Calculated properties

| Compound | Space group | System | Method | Remark | Surface energy σ [J/m2] |
|---|---|---|---|---|---|
| LaCu2Sn2 | P4/nmm | (100) surface plane, thickness t = 8.9 Å | PBE+D3(BJ) | doubtful: it includes the strain energy of another functional's geometry | 1.3 |
| ZnSnN2 | R3m | (11-20) surface plane, thickness t = 3.4 Å | DFT (LDA) | - | 1.4 |